| crystal | space group | theory | result |
|---|---|---|---|
| Cu₃ScZr₂ | Cmmm | DFT (r2SCAN) | average QTAIM charge of Sc 1.49 e; average QTAIM charge of Zr 1.24 e; average QTAIM charge of Cu -1.32 e |
| Li2V2Se3S | P3m1 | DFT (r2SCAN) | average QTAIM charge of Li 0.89 e; average QTAIM charge of V 1.36 e; average QTAIM charge of Se -1.10 e; average QTAIM charge of S -1.23 e |
| BaSrPdSi | R3m | r²SCAN+rVV10 | average QTAIM charge of Ba 0.94 e; average QTAIM charge of Sr 0.92 e; average QTAIM charge of Pd -1.13 e; average QTAIM charge of Si -0.73 e |
| CdO₈P₂Pt | C2/m | DFT (r2SCAN) | average QTAIM charge of Cd 1.48 e; average QTAIM charge of Pt 1.81 e; average QTAIM charge of P 3.86 e; average QTAIM charge of O -1.38 e |
| CaLi₂PaSe₄ | I4̄m2 | DFT (r2SCAN) | average QTAIM charge of Li 0.91 e; average QTAIM charge of Ca 1.49 e; average QTAIM charge of Pa 2.12 e; average QTAIM charge of Se -1.36 e |
| Ga₃La₃Ni₂ | P6̄2m | DFT (r2SCAN) | average QTAIM charge of La 1.25 e; average QTAIM charge of Ni -0.89 e; average QTAIM charge of Ga -0.66 e |
| A15 Mo₃Os | - | DFT (r2SCAN) | average QTAIM charge of Mo 0.45 e; average QTAIM charge of Os -1.36 e |
| C₂₈H₂₆Cu₂N₆S₄ | P1̄ | r²SCAN+rVV10 | average QTAIM charge of N -1.39 e; average QTAIM charge of H 0.07 e; average QTAIM charge of Cu 0.73 e; average QTAIM charge of C 0.16 e; average QTAIM charge of S 0.12 e |
| AuO₂Rb₅Se | P4/mmm | r²SCAN+rVV10 | average QTAIM charge of Rb 0.79 e; average QTAIM charge of Au 0.05 e; average QTAIM charge of O -1.24 e; average QTAIM charge of Se -1.51 e |
| BiGaIn | I4mm | r²SCAN+rVV10 | average QTAIM charge of In 0.15 e; average QTAIM charge of Ga -0.04 e; average QTAIM charge of Bi -0.11 e |
| CoInLa₃ | C2/m | DFT (r2SCAN) | average QTAIM charge of La 0.98 e; average QTAIM charge of Co -1.52 e; average QTAIM charge of In -1.41 e |
| Ag₁₄CuPd | Amm2 | DFT (r2SCAN) | average QTAIM charge of Pd -0.27 e; average QTAIM charge of Cu 0.15 e; average QTAIM charge of Ag 0.01 e |
| AuBaIn₂Pd | P4/nmm | DFT (r2SCAN) | average QTAIM charge of Ba 1.32 e; average QTAIM charge of Pd -0.79 e; average QTAIM charge of Au -1.18 e; average QTAIM charge of In 0.32 e |
| Ag₃O | P3̄1m | DFT (r2SCAN) | average QTAIM charge of Ag 0.35 e; average QTAIM charge of O -1.05 e |
| CuRaSe₃Y | Cmcm | r²SCAN+rVV10 | average QTAIM charge of Ra 1.49 e; average QTAIM charge of Y 1.95 e; average QTAIM charge of Cu 0.30 e; average QTAIM charge of Se -1.25 e |
| CoNiSi₂Sr | I4̄m2 | DFT (r2SCAN) | average QTAIM charge of Sr 1.37 e; average QTAIM charge of Co -0.45 e; average QTAIM charge of Ni -0.56 e; average QTAIM charge of Si -0.18 e |
| CrPd8Pt2 | C2/m | DFT (r2SCAN) | average QTAIM charge of Cr 1.07 e; average QTAIM charge of Pd -0.09 e; average QTAIM charge of Pt -0.18 e |
| EuIn₄Pd | Cmcm | DFT (r2SCAN) | average QTAIM charge of Eu 1.27 e; average QTAIM charge of Pd -1.01 e; average QTAIM charge of In -0.06 e |
| K2AuP | Cmcm | r²SCAN+rVV10 | average QTAIM charge of K 0.76 e; average QTAIM charge of Au -0.51 e; average QTAIM charge of P -1.00 e |
| AuRhZr | P6₃/mmc | DFT (r2SCAN) | average QTAIM charge of Zr 1.75 e; average QTAIM charge of Rh -1.00 e; average QTAIM charge of Au -0.75 e |
| Nb₃Ni₆Ta₄ | R3̄m | DFT (r2SCAN) | average QTAIM charge of Ta 0.70 e; average QTAIM charge of Nb 0.58 e; average QTAIM charge of Ni -0.76 e |
| AgBa₄I₅ | Immm | r²SCAN+rVV10 | average QTAIM charge of Ag -1.51 e; average QTAIM charge of Ba 1.37 e; average QTAIM charge of I -0.80 e |
| GaPdY₂ | P2₁/m | DFT (r2SCAN) | average QTAIM charge of Y 1.60 e; average QTAIM charge of Pd -1.84 e; average QTAIM charge of Ga -1.36 e |
| Fe2CoSn | F-43m | DFT (r2SCAN) | average QTAIM charge of Fe 0.09 e; average QTAIM charge of Co -0.31 e; average QTAIM charge of Sn 0.12 e |